First-principles data

BaCuZnIn (R3m), on the lattice of BaPtZnIn by PBEsol → density of states N(E) averaged over approximately E_F ± 0.2 eV 0.679 states/eV per atom, mean Fermi velocity ⟨v_F⟩ 4.121 10⁵ m/s, intraband plasma frequency ω_p (isotropic average) 4.471 eV, in-plane Drude plasma frequency 4.983 eV, Drude ħω_p (c-axis component) 3.210 eV, ρ_0λ averaged over transport directions 16.04 10⁻¹⁶ Ω m²